{"formula": "Rh5Sn3", "sg": "Pbam", "xc": "r²SCAN", "E_form [eV/atom]": -0.4}
{"formula": "YPd2Al", "sg": "R-3m", "xc": "r²SCAN", "E_form [eV/atom]": -0.9}
{"formula": "Sr3Rh2O7", "sg": "Ccce", "xc": "r²SCAN", "E_form [eV/atom]": -2.1}
{"formula": "C6H10CuN8O6", "sg": "P-1", "xc": "r²SCAN+rVV10", "E_form [eV/atom]": -0.6}
{"formula": "MgGa5", "sg": "P-62m", "xc": "r²SCAN", "E_form [eV/atom]": 0.1}
{"formula": "Ag2AlF5", "sg": "Cmcm", "xc": "r²SCAN", "E_form [eV/atom]": -2.5}
{"formula": "YCuGa", "sg": "P63/mmc", "xc": "r²SCAN", "E_form [eV/atom]": -0.6}
{"formula": "Ca2ZnGa3Al4", "sg": "P-4m2", "xc": "r²SCAN", "E_form [eV/atom]": -0.4}
{"formula": "Y2PdPtGa4", "sg": "Amm2", "xc": "r²SCAN", "E_form [eV/atom]": -0.9}
{"formula": "LaRu2Ga2B", "sg": "P4/mmm", "xc": "r²SCAN", "E_form [eV/atom]": -0.7}
{"formula": "La5P4S", "sg": "Immm", "xc": "r²SCAN+rVV10", "E_form [eV/atom]": -2.0}
{"formula": "La6GeSb2", "sg": "Amm2", "xc": "r²SCAN+rVV10", "E_form [eV/atom]": -1.0}
{"formula": "Y6GeAs3S2", "sg": "C2/m", "xc": "r²SCAN", "E_form [eV/atom]": -1.9}
{"formula": "PdPt6In", "sg": "P4/mmm", "xc": "r²SCAN", "E_form [eV/atom]": -0.2}
{"formula": "BaCaAu2", "sg": "Amm2", "xc": "r²SCAN", "E_form [eV/atom]": -0.8}
{"formula": "Y3AuAl3", "sg": "C2/m", "xc": "r²SCAN", "E_form [eV/atom]": -0.6}
{"formula": "HoPtGe", "sg": "Pnma", "xc": "r²SCAN", "E_form [eV/atom]": -1.2}
{"formula": "Pu2H2I3Br", "sg": "P3m1", "xc": "r²SCAN+rVV10", "E_form [eV/atom]": -1.3}
{"formula": "Sc2InSe4", "sg": "Cmcm", "xc": "r²SCAN", "E_form [eV/atom]": -1.5}
{"formula": "Np(BH4)3", "sg": "Fm-3c", "xc": "r²SCAN", "E_form [eV/atom]": -0.3}
{"formula": "TaPtGe", "sg": "Pnma", "xc": "r²SCAN", "E_form [eV/atom]": -0.4}
{"formula": "RbGaH2", "sg": "Pnma", "xc": "r²SCAN", "E_form [eV/atom]": -0.3}
{"formula": "Ce2BrCl5", "sg": "Pm", "xc": "r²SCAN+U", "E_form [eV/atom]": -2.6}
{"formula": "Tl2Rh2PuO6", "sg": "C2/m", "xc": "r²SCAN", "E_form [eV/atom]": -1.5}